First-principles data

Task: estimate the r2SCAN+rVV10 with HSE06 band edges result for interstitial O in BiSbTe3 (space group P2/m) (an ordered alloy, with the pure elements as reservoirs) (remark: an unsure finite-size correction; a lower state may be missing; not checked against measurements).
Answer: formation energy with the Fermi level at midgap -0.79 eV and preferred defect charge q with the electron chemical potential at mid-gap -2 e

Q: What does PBEsol on HSE06 geometries give for the Si–Mg complex (Si_C–Mg_Si) in 4H-SiC (4H polytype, charge -1, spin 1/2, on the quasi-cubic site of C and the quasi-cubic site of Si, about C3v symmetry, nucleus: Mg with 4 C at 2.03 to 2.41 Å and 4 Si at 2.40 to 2.64 Å, part of the defect, 2.4 Å from the atom with the most spin) (remark: the isotropic part lacks core polarization)?
A: The isotropic HFCC of magnesium-25 is -0.08 MHz and the anisotropic ²⁵Mg hyperfine coupling constant b (A∥ = a + 2b) is -2.17 MHz.

Q: What does PBEsol ΔSCF on r2SCAN+rVV10 geometries give for an N atom (in C6H18N3Ti; bonded to 2 C and Ti; one of 3 alike) of the adsorbed product of the step O-H* + Ti(NMe2)4 → O-Ti(NMe2)3* + HNMe2 on (100) surface of Si0.5Ge0.5 with each dimer capped by OH at silicon and H at germanium, the groups alternating sides along the row (coverage 0.82 per nm²) (remark: not checked against measurements; one random arrangement of the alloy; the product may have lower forms)?
A: The ΔEB(N 1s) relative to N bound to 2 C and Ti in TDMAT vapor is -0.50 eV.

Q: What does LAK on r2SCAN geometries give for an O atom (bonded to 3 Ga at 1.83 to 1.91 Å) in amorphous Ga2O3 (defect-free, quenched sample 7) (remark: such values missed their lab check; a learned potential made the glass)?
A: The ¹⁷O quadrupole coupling constant (C_Q) is 4.68 MHz.

Q: What does r2SCAN ΔSCF give for the Sc–S complex (Sc_Al–S_N) in wurtzite AlN (charge +1, atom: Sc with 4 N at 2.02 to 2.38 Å and 1 S at 2.42 Å, part of the defect) (remark: such values missed their lab check, which had only other elements)?
A: The Sc 2p BE shift referenced to the scandium-on-aluminum defect with charge 0 is 0.35 eV, the initial-state contribution to the Sc 2p core-level shift relative to substitutional Sc on the Al site in charge state 0 is 0.44 eV and the final-state screening term in ΔEB(Sc 2p) relative to Sc_Al(q = 0) is -0.09 eV.

Q: What does HSE06 ΔSCF give for an O atom (bonded to 3 Al at 1.79 to 1.82 Å; 2.6 Å from the defect's centre; 5.3 Å into the amorphous Al2O3 from the other interface) at an O vacancy with added N (charge 0; spin moment 1 μB; 5.2 Å into the amorphous Al2O3 from the interface) in a stack of a-Al2O3 on a-InGa3Zn2O8 (remark: atoms' shifts narrowly missed their lab check; one small model of the interface; the mean of any spin-split line; includes a wider rearrangement of the stack)?
A: The O 1s binding energy shift relative to the average inside the defect-free amorphous Al2O3 is -0.14 eV.

Task: estimate the DFT (PBEsol) result for a single Mn adatom at an A step (with a square microfacet) of Pd(111).
Answer: minimum Pd distance at the step's foot 2.50 Å, q_Bader at the step foot 0.76 e and absolute value of the Hirshfeld magnetic moment at the step's foot 4.30 Bohr magnetons

Task: estimate the r2SCAN meta-GGA result for the O–Li complex (O_N–Li_Ga) in α-GaN (charge -1).
Answer: Ga Bader charge (mean of 2 atoms, 2.4 Å from defect centre) 1.66 e, Bader atomic charge at a single Ga site (distance to defect centre: 2.5 Å) 1.66 e, N Bader charge (mean of 2 atoms, 2.5 Å from defect centre) -1.65 e, Bader atomic charge at a single N site (distance to defect centre: 2.6 Å) -1.65 e, Bader atomic charge at a single Ga site (distance to defect centre: 3.3 Å) 1.61 e and N Bader charge (mean of 2 atoms, 3.7 Å from defect centre) -1.62 e

Q: What does r2SCAN on HSE06 geometries give for the Ga–Ga complex (Ga_Zr–Ga_Zr) in monoclinic ZrO2 (space group P21/c) (charge -1, spin 1/2, about C1 symmetry, nucleus: Ga with 4 O at 1.91 to 1.94 Å, part of the defect, 2.61 Å from the atom with the most spin) (remark: this charge is never the stable one)?
A: The ⁶⁹Ga quadrupolar coupling constant CQ is 32.3 MHz and the spin density integrated over the atom's Voronoi cell is -0.006 electrons.

Task: estimate the TASK on r2SCAN+rVV10 geometries result for a shorted capacitor of tetragonal (P4mm) PbZr0.5Ti0.5O3 (001) between Pd(001) electrodes (16 cation planes thick, ending in (Zr,Ti)O2 below and PbO above, ordered alloy, fcc Pd strained to fit the film, single domain) (remark: not checked against measurements; sensitive to the k-mesh; sensitive to spin; an interface reacted; such voltages were far off in lab checks, mostly with the wrong sign).
Answer: built-in voltage Vbi (top minus bottom electron barrier, D = 0) 0.81 V

Task: estimate the optB88-vdW//rev-vdW-DF2 result for CO on Al/Co-terminated CoAl(110) with 11.0 preadsorbed O atoms/nm² (0.91 nm² cell) (remark: the same calculation in rev-vdW-DF2 missed its lab check on clean surfaces; the surface itself rearranges; the layer rearranges into a higher form than its reference, and a lower one may exist).
Answer: energy of adsorption (negative = exothermic) -1.99 eV and ΔE_ads relative to the clean surface (positive = weaker adsorption) 0.23 eV

Task: estimate the LAK on r2SCAN geometries result for an O atom (bonded to 3 Ga at 1.84 to 2.10 Å) in non-crystalline In-Ga oxide of metal composition In:Ga = 1:2 (defect-free, quenched sample 5) (remark: such values missed their lab check; a learned potential made the glass).
Answer: ¹⁷O quadrupole coupling constant (C_Q) 4.98 MHz